| Crystal | Space group | System | Functional | Magnetic moment per atom [Bohr magnetons per atom] |
|---|---|---|---|---|
| monoclinic TaCoBaO5 | C2/c | (010) slab, t_film = 9.5 Å | HSE06 | 0.50 |